{"compound": "Ru(Me-amd)2(CO)2/CH3OH thermal ALD process for Ru on Ru(10-15)", "system": "doses: 10 Pa for 2 s then 100 Pa for 10 s, with 5 s purges, Me-amd: N,N'-dimethylacetamidinate", "method": "a mean-field microkinetic model on RPBE//rev-vdW-DF2 (worse than guessing on published processes)", "remark": "this model missed its lab check; every site acts as a step edge in the model; the precursor already loosens a ligand as it lands; the model has no sink for the precursor's carbon, so any that stays limits growth; self-limited growth, with solid C favoured; growth that counts as self-limited may still rise with the dose", "net Ru loading per cycle at T = 200 °C [atoms/nm²]": 5.0, "net Ru loading per cycle at T = 300 °C [atoms/nm²]": 5.1}